monoclinic FePTe (space group P21/c) | r2SCAN | G_H: 112.8 GPa | isotropic Young's modulus in the Voigt–Reuss–Hill (VRH) scheme: 262.5 GPa | Poisson's ratio (Voigt–Reuss–Hill average): 0.164 | aggregate compressional wave velocity V_P: 6.260 km s⁻¹ | isotropic aggregate V_S: 3.970 km s⁻¹
trigonal NbW3S3Se5 (space group P3m1) | vdW-DF-cx | electronic density of states near the Fermi level (within about 0.4 eV): 0.240 states/eV per atom
antiperovskite Y3TlC (space group Pm-3m) | optB88-vdW | average volume per atom: 23.5 Å³/atom
HfTi3Ge2 (space group P-3m1) | PBEsol | average volume per atom: 16.2 Å³/atom
tetragonal CsNa2SbSe4 (space group I-42m), ε_[100] = +1.6%, uniaxial | PBEsol+D3(BJ) | calculated band gap: 1.67 eV
KSc2NbO6 (space group R3) | PBEsol (remark: doubtful) | electron band mass: 3.02 m_e
tetragonal CrPt4Ni3 (space group I4/mmm), -3.6% axial strain along [001] at fixed cross-section | HISS | electronic density of states near the Fermi level (within about 0.2 eV): 0.281 states/eV per atom | electron spin polarization in an energy window around E_F: -43.44 % | largest on-site spin moment: 3.060 μB
CdIn2S4 (space group R-3m) | HLE16 | electron band mass: 0.41 m_e; vs measured: CdIn2S4 (Fd-3m): electron mass 0.18 m_e